Computed values

When interstitial Ni in amorphous Al$_2$O$_3$ (charge state +1, averaged over cells) is calculated with r²SCAN+rVV10 on r²SCAN geometries (remark: not checked against measurements; a learned potential made the glass; a lower path may be missing), the barrier to migrate 10 Å from its lowest site is 2.31 eV.